Calculated properties

* Nb3ZnN (Cmcm): DFT-r2SCAN mean atomic volume 14.4 Å3/atom
* intermetallic LuPb3 (Pm-3m): DFT-r2SCAN mean atomic volume 28.1 Å3/atom
* CaNi5Ga2 (Immm): DFT-r2SCAN mean atomic volume 14.0 Å3/atom
* Rb3TcO3 (Cmcm): DFT-r2SCAN mean atomic volume 23.1 Å3/atom
* plutonium chloride PuCl6 (R-3): r2SCAN+rVV10 mean atomic volume 27.9 Å3/atom
* potassium uranium tantalum oxide K2U3TaO12 (C2/m): r2SCAN+U mean atomic volume 18.6 Å3/atom
* zirconium iridium telluride Zr7Ir2Te2 (Imm2): DFT-r2SCAN mean atomic volume 22.2 Å3/atom
* intermetallic DyCuAl (P-62m): DFT-r2SCAN mean atomic volume 18.8 Å3/atom